Simulation summary

We ran r²SCAN with spin–orbit coupling on holes in Ba4SrTe5 [R-3m] and found that its absolute Seebeck coefficient S(T = 600 K) at doping level N = 1e+18 cm⁻³ is 563 μV/K, its absolute Seebeck coefficient S(T = 600 K) at doping level N = 1e+19 cm⁻³ is 365 μV/K, its absolute Seebeck coefficient S(T = 600 K) at doping level N = 1e+20 cm⁻³ is 177 μV/K and its absolute Seebeck coefficient S(T = 600 K) at doping level N = 1e+21 cm⁻³ is 77 μV/K.